Ga2InN3 (space group P-3m1), (10-10) slab, 8.0 Å thick by r²SCAN (remark: doubtful: it includes the strain energy of another functional's geometry) => γ_surf 2.51 J m⁻²